First-principles data

Calculations on Pd on Zr's site in HfZrO4 (P-1) (an ordered alloy) with G0W0@r2SCAN + r2SCAN relaxation energies (remark: less sure for a partly filled d or f shell; an unsure finite-size correction; the host's gap may be too narrow; not converged with the cell's size; not checked against measurements) yield a transition level above valence band (-3/-4) of 4.90 eV.
With RPBE//rev-vdW-DF2, we obtain for the reaction Si2H6* → 2 SiH3* on Ni/Si-terminated NiSi(111) precovered with 1.3 iPr-amd per nm² (1.54 nm² cell, iPr-amd: N,N'-diisopropylacetamidinate) (remark: not checked against measurements; an adsorbed state may be short-lived) a reaction energy (each species adsorbed separately) of -0.79 eV.
Calculations on a nearest-neighbor Y$_{Al}$–Zr$_{Al}$ pair in corundum (Al$_2$O$_3$) (charge -1, spin 1, about C1 symmetry, nucleus: Y with 6 O at 2.10 to 2.30 Å, part of the defect, 2.7 Å from the atom with the most spin) with HSE06 hybrid DFT (remark: hardly checked against measurements for such a metal; the orbital term is left out, and may be large; the isotropic part lacks core polarization) yield a principal ⁸⁹Y hyperfine value (smallest in size) of -6.91 MHz, a principal ⁸⁹Y hyperfine value (middle in size) of -7.52 MHz and a principal ⁸⁹Y hyperfine value (largest in size) of -16.1 MHz.
Calculations on the aqueous cleavage of the Si-C bond of SiH-CH2 at a corner of the cage Si4(CH2)6, whose other corners bear H (a cluster model of SiC) by water (pure water, 3 explicit water molecules added, via the associative pathway) with ωB97M-V/C-PCM//B3LYP-D4 (remark: this method missed its lab check) yield a Gibbs energy barrier at 25 °C (largest rise from the reactants or any minimum reached first) of 234.3 kJ/mol and a log10 of the Eyring rate per bond in s⁻¹ (25 °C, in pure water) of -28.3.
With DD-r2SCAN + one-dimensional multiphonon theory with HSE06 coupling, we obtain for Rh on Ti's site in tetragonal SrTiO3 (I4/mcm) (net spin 1 μB at charge 0 and 0 μB at charge -1) (remark: depends on the cell's size; may include a distortion of the host itself; from an extrapolated curve; other routes probably dominate; such values missed their lab check badly, and real capture can be far faster) a direct multiphonon capture cross-section at 300 K (hole capture at charge -1) of 6e-17 cm².
With r2SCAN+rVV10 on rev-vdW-DF2 geometries, we obtain for an ordered monolayer of the amine C10H6F17N (R-NH2 → RNH2*, R = 1H,1H,2H,2H-perfluorodecyl) on Al(111) (clean surface) (molecular coverage 2.9 nm⁻², 1 per periodic cell) (remark: this kind of calculation missed its lab check; such changes were mostly too negative; a thicker slab binds a little more weakly) a change in work function on coating of -1.34 eV.
Calculations on Lu on Hf's site next to Ta on Hf's site in monoclinic HfO2 (P21/c) (charge +1, spin 1/2, about C1 symmetry, nucleus: Ta with 7 O at 1.91 to 2.21 Å, part of the defect, 3.71 Å from the atom with the most spin) with r2SCAN on HSE06 geometries yield a net spin on the atom (in its Voronoi cell) of -0.002 electrons.
Calculations on the sublimation Zr2(C6H15NSi)2(NMe2)4(s) → Zr2(C6H15NSi)2(NMe2)4(g) (C6H15NSi has SMILES CC[Si]([N-2])(CC)CC) (molecular crystal, space group P21/c, 2 formula units per primitive cell, hypothetical packing copied from the Ti analogue) with PBE0-D4//rev-vdW-DF2 (remark: the same calculation in rev-vdW-DF2 missed its lab check on differences between like compounds) yield a static sublimation energy (no vibrations) of 119.0 kJ/mol, a sublimation enthalpy at 298 K of 117.2 kJ/mol and a D4 dispersion part of the static sublimation energy of 139.0 kJ/mol.